Calculated properties

[MACE-MPA-0 (machine-learned potential)] HgMg₄S₃Se₂ (space group No. 160): volume = 25.6 Å³ per atom
[DFT (LDA)] HfWO₄ (space group No. 14): calculated band gap = 0.00 eV